- cubic copper (Cu) (space group No. 225): DFT (r2SCAN) root mean square Fermi speed 1.15 ×10⁶ m/s, coupling weighted logarithmic mean phonon energy 19 meV, coupling weighted root mean square phonon energy 21 meV, lambda times mean square phonon energy 55 meV², phonon energy below which half of lambda lies 20 meV, highest phonon energy 32 meV